First-principles data

## clean TiN (100) facet, reaction [C4H9S]* + MoO2(acac)2 → acac* + [C4H9S]MoO2(acac) (MoO2(acac)2 = bis(acetylacetonato)dioxomolybdenum) at a full inhibitor layer of butanethiol (bound by BuSH → C4H9S* + ½ H2; 5.6 per nm²), 1.78 nm² cell, gas at 10 Pa
transition-state theory on rev-vdW-DF2//r2SCAN+rVV10 results
remark: not checked against measurements; from a constrained structure, not a true saddle; its electronic state is in doubt; the reference layer relaxed to a lower form; with estimated vibrations
log10 of the rate constant of the reaction from the adsorbed state in s⁻¹ (250 °C): -57.8

## W (110), bare, reaction MoCl5 → MoCl4* + Cl* at a full inhibitor layer of phenylphosphonic acid (bound by PhPO3H2 → PC6H6O3* + ½ H2; 2.0 per nm²), 1.48 nm² cell, gas at 10 Pa
transition-state theory on rev-vdW-DF2//r2SCAN+rVV10 results
remark: not checked against measurements; from a constrained structure, not a true saddle; the adsorbed precursor is ionized, so this holds only at about one per cell; with estimated vibrations
log10 of the rate constant of the reaction from the adsorbed state in s⁻¹ (400 °C): -8.3

## a-HfO2 with a surface OH coverage of 6.7 per nm², reaction O-[C3H9Si]* + Hf(OiPr)4 → O-Hf(OiPr)3* + [C3H9Si]OiPr (Hf(OiPr)4 = tetraisopropoxohafnium) at a full inhibitor layer of (dimethylamino)trimethylsilane (bound by SiMe3(NMe2) + H* → SiC3H9* + C2H7N; 2.5 per nm²), 1.19 nm² cell, gas at 10 Pa
transition-state theory on ωB97M-V//r2SCAN+rVV10 results
remark: not checked against measurements; crowded by its periodic images; one patch of a glass that a learned potential made; with estimated vibrations
log10 of the rate constant of the reaction from the adsorbed state in s⁻¹ (250 °C): -2.3

## dried amorphous SiO2, with strained, exposed Si and 1.4 free OH per nm², reaction [C2H6N]* + Ru(EtCp)2 → EtCp* + [C2H6N]Ru(EtCp) (Ru(EtCp)2 = bis(ethylcyclopentadienyl)ruthenium) at a full inhibitor layer of (dimethylamino)trimethylsilane (bound by SiMe3(NMe2) → SiC3H9* + C2H6N*; 0.7 per nm²), 1.45 nm² cell, gas at 10 Pa
transition-state theory on ωB97M-V//r2SCAN+rVV10 results
remark: not checked against measurements; a higher saddle may lie on the way; from a constrained structure, not a true saddle; one patch of a glass that a learned potential made; the slab has a lower form; with estimated vibrations
log10 of the rate constant of the reaction from the adsorbed state in s⁻¹ (250 °C): -34.3

## Ru (0001), bare, reaction [C6H6N]* + HfCp2Me2 → Me* + [C6H6N]Hf(C5H5)2Me* (HfCp2Me2 = bis(cyclopentadienyl)dimethylhafnium) at a full inhibitor layer of aniline (bound by aniline → C6H6N* + ½ H2; 1.9 per nm²), less one molecule per cell,, 1.57 nm² cell, gas at 10 Pa
transition-state theory on rev-vdW-DF2//r2SCAN+rVV10 results
remark: not checked against measurements; from a constrained structure, not a true saddle; with estimated vibrations
log10 of the rate constant of the reaction from the adsorbed state in s⁻¹ (250 °C): 5.7

## Cu (111), bare, reaction HfCp(NMe2)3 → Hf(C5H5)(NMe2)2* + NMe2* (HfCp(NMe2)3 = (cyclopentadienyl)tris(dimethylamido)hafnium) at a full inhibitor layer of (dimethylamino)dimethyl(octyl)silane (bound by SiMe2(nOct)(NMe2) → SiC12H28N* + ½ H2; 1.3 per nm²), 1.48 nm² cell, gas at 10 Pa
transition-state theory on optB88-vdW//r2SCAN+rVV10 results
remark: not checked against measurements; an unconfirmed saddle; with estimated vibrations
log10 of the rate constant of the reaction from the adsorbed state in s⁻¹ (250 °C): -13.4

## Mo (110), bare, reaction [C4H9S]* + MoF6 → F* + [C4H9S]MoF5* at a full inhibitor layer of butanethiol (bound by BuSH → C4H9S* + ½ H2; 5.9 per nm²), 1.54 nm² cell, gas at 10 Pa
transition-state theory on rev-vdW-DF2//r2SCAN+rVV10 results
remark: not checked against measurements; each molecule is taken to wait as the bound ion; from a constrained structure, not a true saddle; the adsorbed precursor is ionized, so this holds only at about one per cell; the top may be a constrained point on the way into the layer; with estimated vibrations
log10 of the rate constant of the reaction from the adsorbed state in s⁻¹ (400 °C): -3.0